First-principles data

[DFT (PBEsol)] Co in Fm-3m, tin as a solute on the (111) face, unreconstructed, with the B step (close-packed, with a triangular microfacet), on the vicinal (332) surface with terraces 11.3 Å wide, one Sn per 7.3 Å of step, with Sn as an adatom on the terrace, in an fcc hollow: μ(Sn) = 0.1 Bohr magnetons